Task: estimate the CCSD(T)//PBE0-D3(BJ) result for the gas-phase reaction SeH(NHtBu) → Se + tBuNH2 (remark: not checked against measurements; the products need a change of spin).
Answer: ΔH‡ (298 K), one step 138.4 kJ mol⁻¹

Q: What does ωB97M-V//PBE0-D3(BJ) give for the gas-phase reaction Ge(NEt2)2 → GeH(NEt2) + EtN=CHMe (remark: not checked against measurements)?
A: The ΔH‡ (298 K), one step is 134.9 kJ mol⁻¹, the Gibbs free energy of activation at 298 K and 1 bar (one step) is 135 kJ mol⁻¹, the Gibbs free energy of activation at 500 K and 1 bar (one step) is 134 kJ mol⁻¹ and the Gibbs free energy of activation at 700 K and 1 bar (one step) is 134 kJ mol⁻¹.

Q: What does PW6B95-D3(BJ)//ωB97X-D3(BJ) give for the gas-phase reaction MoO2Br2 + Si(OH)(NH2)3 → MoO2(OSi(NH2)3)Br + HBr (second reactant: a molecular model of a silanol on nitride; surface modeled: silicon nitride) (remark: not checked against measurements; another of the model's groups binds in the highest saddle, which may lie too low)?
A: The activation enthalpy at 298 K relative to the separated reactants on the singlet surface is -5.4 kJ mol⁻¹.

Task: estimate the ωB97M-V//ωB97X-D3(BJ) result for the ligand-exchange pathway from Al(C2H5)3 + Si2H6 to AlH(C2H5)2 + CH3CH2SiH2SiH3 in the gas phase (remark: not checked against measurements).
Answer: activation enthalpy at 298 K relative to the separated reactants on the singlet surface 79.2 kJ mol⁻¹

Q: What does r²SCAN-D4//PBE0-D3(BJ) give for the gas-phase reaction SiH3Cl + HF → SiH2FCl + H2 (remark: not checked against measurements; the barrier from the reactants' complex may be much higher)?
A: The one-step activation enthalpy at 298 K relative to the separated reactants is 96.1 kJ mol⁻¹.

Task: estimate the rev-vdW-DF2//PBE0-D3(BJ) result for the gas-phase reaction Al(C2H5)2Br → AlH(C2H5)Br + C2H4 (remark: the same calculation in ωB97M-V missed its lab check on main-group barriers; the saddle lies below the separated products).
Answer: enthalpy of activation at 298 K for a single step 116.7 kJ mol⁻¹

Q: What does r²SCAN-D4//ωB97X-D3(BJ) give for the protolytic cleavage of a ligand from WCl5 by HN(CH3)2 yielding W(N(CH3)2)Cl4 and HCl in the gas phase (remark: the same calculation in ωB97M-V missed its lab check on activation energies; strong spin-orbit coupling is left out)?
A: The enthalpy barrier at 298 K with respect to the free reactants on the doublet potential energy surface is 6.0 kJ mol⁻¹.

Task: estimate the ωB97M(2)//ωB97M-V result for the gas-phase reaction InBr3 + HF → InFBr2 + HBr (remark: not checked against measurements; the saddle lies below the separated products; a lower saddle may have been missed; the barrier from the reactants' complex may be much higher).
Answer: one-step activation enthalpy at 298 K relative to the separated reactants 29.1 kJ mol⁻¹

Task: estimate the CCSD(T)//PBE0-D3(BJ) result for the gas-phase reaction Se(OMe)2 + H2O → Se(OH)(OMe) + MeOH (remark: not checked against measurements; the barrier from the reactants' complex may be much higher).
Answer: one-step activation enthalpy at 298 K relative to the separated reactants 121.3 kJ mol⁻¹

Q: What does PBE0-D3(BJ) give for the gas-phase reaction SeH(OtBu) → SeH(OH) + Me2C=CH2 (remark: not checked against measurements)?
A: The ΔH‡ (298 K), one step is 207.6 kJ mol⁻¹ and the ΔS‡ (298 K, 1 bar), one step is 15 J/(mol K).

Q: What does r²SCAN-D4//ωB97X-D3(BJ) give for the gas-phase reaction CH3CH2OH + Si(O)(OSiH3)3 → CH2CH2OH + Si(OH)(OSiH3)3 (second reactant: a molecular model of a non-bridging oxygen, which is an Si-O radical; surface modeled: silica) (remark: not checked against measurements)?
A: The enthalpy barrier at 298 K with respect to the free reactants on the doublet potential energy surface is -44.0 kJ mol⁻¹.

Task: estimate the CCSD(T)//PBE0-D3(BJ) result for the gas-phase reaction ZnMe(nPr) → ZnHMe + propene (remark: not checked against measurements).
Answer: ΔH‡ (298 K), one step 182.4 kJ mol⁻¹

Task: estimate the ωB97M(2)//PBE0-D3(BJ) result for the gas-phase reaction Cd(NEtMe)2 → Cd(NHMe)(NEtMe) + C2H4 (remark: not checked against measurements; a lower saddle may have been missed).
Answer: ΔH‡ (298 K), one step 252.5 kJ mol⁻¹

Task: estimate the ωB97M(2)//PBE0-D3(BJ) result for the gas-phase reaction HfCp2Cl2 + NH3 → HfCpCl2(NH2) + CpH (remark: not checked against measurements; the barrier from the reactants' complex may be much higher).
Answer: one-step activation enthalpy at 298 K relative to the separated reactants 140.2 kJ mol⁻¹

Q: What does r²SCAN-D4//PBE0-D3(BJ) give for the gas-phase reaction YMe3 + NH3 → YMe2(NH2) + CH4 (remark: not checked against measurements; the reactants first form a complex; the barrier from the reactants' complex may be much higher)?
A: The one-step activation enthalpy at 298 K relative to the separated reactants is -75.3 kJ mol⁻¹.

Task: estimate the CCSD(T)//ωB97X-D3(BJ) result for the ligand-exchange pathway from Al(CH3)2Cl + SiCl4 to Al(CH3)Cl2 + SiCl3CH3 in the gas phase (remark: not checked against measurements).
Answer: activation enthalpy at 298 K relative to the separated reactants on the singlet surface 93.7 kJ mol⁻¹

Task: estimate the ωB97M-V//PBE0-D3(BJ) result for the gas-phase reaction Ta(NEt2)5 + H2S → Ta(NEt2)4(SH) + HNEt2 (remark: not checked against measurements; the barrier from the reactants' complex may be much higher).
Answer: one-step activation enthalpy at 298 K relative to the separated reactants 36.4 kJ mol⁻¹, apparent Gibbs free energy barrier of the single step at 298 K and 1 bar, relative to infinitely separated reactants 89 kJ mol⁻¹, apparent Gibbs free energy barrier of the single step at 500 K and 1 bar, relative to infinitely separated reactants 125 kJ mol⁻¹ and apparent Gibbs free energy barrier of the single step at 700 K and 1 bar, relative to infinitely separated reactants 160 kJ mol⁻¹

Q: What does ωB97M(2)//PBE0-D3(BJ) give for the gas-phase reaction CoHF → Co + HF (remark: not checked against measurements)?
A: The ΔH‡ (298 K), one step is 223.2 kJ mol⁻¹.

Q: What does ωB97M-V//ωB97X-D3(BJ) give for MoO2F2 + HCl → MoO2ClF + HF (gas-phase protonolysis) (remark: this method missed its lab check on activation energies)?
A: The activation enthalpy at 298 K relative to the separated reactants on the singlet surface is 38.8 kJ mol⁻¹.

Task: estimate the r²SCAN-D4//ωB97X-D3(BJ) result for the GeCl3 + HCl abstraction channel of the gas-phase H + GeCl4 reaction (remark: the same calculation in ωB97M-V missed its lab check on activation energies).
Answer: enthalpy barrier at 298 K with respect to the free reactants on the doublet potential energy surface 9.0 kJ mol⁻¹

Q: What does PBE0-D3(BJ) give for the gas-phase reaction Si(nPr)Cl3 + NH3 → Si(nPr)Cl2(NH2) + HCl (remark: not checked against measurements; the barrier from the reactants' complex may be much higher)?
A: The one-step activation enthalpy at 298 K relative to the separated reactants is 45.8 kJ mol⁻¹ and the activation entropy ΔS‡ at 298 K and 1 bar, elementary step, referenced to the isolated reactants is -157 J/(mol K).

Task: estimate the CCSD(T)//PBE0-D3(BJ) result for the gas-phase reaction SiH3(nBu) → SiH4 + C4H8 (C4H8: 1-butene) (remark: not checked against measurements).
Answer: ΔH‡ (298 K), one step 315.9 kJ mol⁻¹

Task: estimate the ωB97M-V//PBE0-D3(BJ) result for the gas-phase reaction Ti(NMe2)3(NEt2) → TiH(NMe2)3 + EtN=CHMe (remark: not checked against measurements).
Answer: ΔH‡ (298 K), one step 176.5 kJ mol⁻¹, Gibbs free energy of activation at 298 K and 1 bar (one step) 182 kJ mol⁻¹, Gibbs free energy of activation at 500 K and 1 bar (one step) 184 kJ mol⁻¹ and Gibbs free energy of activation at 700 K and 1 bar (one step) 186 kJ mol⁻¹

Q: What does r²SCAN-D4//PBE0-D3(BJ) give for the gas-phase reaction B(OiPr)3 + H2S → B(OiPr)2(SH) + iPrOH (remark: not checked against measurements; the barrier from the reactants' complex may be much higher)?
A: The one-step activation enthalpy at 298 K relative to the separated reactants is 99.0 kJ mol⁻¹.

Task: estimate the optB88-vdW//ωB97M-V result for the gas-phase reaction Ru(CH2CHCH2)2(cod) → RuH(CH2CHCH2)(cod) + CH2CCH2 (cod: 1,5-cyclooctadiene) (remark: the same calculation in ωB97M-V missed its lab check on main-group barriers; the saddle lies below the separated products; a bond opens before this saddle, over an unknown barrier).
Answer: enthalpy of activation at 298 K for a single step 128.5 kJ mol⁻¹

Task: estimate the r²SCAN+rVV10//PBE0-D3(BJ) result for the gas-phase reaction Al(dmap)Cl2 → Al(CH3)Cl2 + CH3N(CH3)CH2CHO (dmap: 1-dimethylamino-2-propoxide) (remark: the same calculation in ωB97M-V missed its lab check on main-group barriers; the saddle lies below the separated products).
Answer: enthalpy of activation at 298 K for a single step 269.0 kJ mol⁻¹

Task: estimate the PBE0-D3(BJ) result for the gas-phase reaction Ga(tBu)Cl2 → GaHCl2 + Me2C=CH2 (remark: the same calculation in ωB97M-V missed its lab check).
Answer: ΔH‡ (298 K), one step 191.6 kJ mol⁻¹ and ΔS‡ (298 K, 1 bar), one step -16 J/(mol K)

Q: What does ωB97M-V//PBE0-D3(BJ) give for the gas-phase reaction ZnH(NiPr2) → ZnH(NHiPr) + propene (remark: not checked against measurements)?
A: The ΔH‡ (298 K), one step is 262.5 kJ mol⁻¹, the Gibbs free energy of activation at 298 K and 1 bar (one step) is 263 kJ mol⁻¹, the Gibbs free energy of activation at 500 K and 1 bar (one step) is 262 kJ mol⁻¹ and the Gibbs free energy of activation at 700 K and 1 bar (one step) is 262 kJ mol⁻¹.

Q: What does r²SCAN-D4//ωB97X-D3(BJ) give for the gas-phase reaction Ru(chd)(CO)2 + Si(NH2)4 → RuH(NHSi(NH2)3)(chd)(CO)2 (second reactant: a molecular model of an amino group; surface modeled: silicon nitride; chd: 1,3-cyclohexadiene) (remark: not checked against measurements)?
A: The activation enthalpy at 298 K relative to the separated reactants on the singlet surface is 75.8 kJ mol⁻¹.

Task: estimate the PW6B95-D3(BJ)//ωB97X-D3(BJ) result for the gas-phase silylation reaction WBr5 + SiH4 → W(SiH3)Br4 + HBr (remark: not checked against measurements; a structure keeps a stray imaginary mode; strong spin-orbit coupling is left out).
Answer: enthalpy barrier at 298 K with respect to the free reactants on the doublet potential energy surface 89.1 kJ mol⁻¹

Q: What does CCSD(T)//ωB97X-D3(BJ) give for GeCl4 + N2H4 → GeCl3NHNH2 + HCl (gas-phase protonolysis) (remark: the same calculation in ωB97M-V missed its lab check on activation energies; its basis overbinds saddles with such heavy atoms, so the barrier is probably too low)?
A: The activation enthalpy at 298 K relative to the separated reactants on the singlet surface is 49.5 kJ mol⁻¹.

Q: What does PBE0-D3(BJ)//ωB97X-D3(BJ) give for the gas-phase silylation Pt(CH3)3Cp + SiH4 → Pt(SiH3)(CH3)3 + CpH (remark: not checked against measurements)?
A: The activation enthalpy at 298 K relative to the separated reactants on the singlet surface is 112.2 kJ mol⁻¹.